Formula, Space group, Functional, Mean distance from Ag to its 4 nearest neighbours [Å]
Sr2Y2AgAuSe2Te4, No. 38, HSE06, 2.720
Ag2CdSiSe3Te, Cm, HSE06, 2.694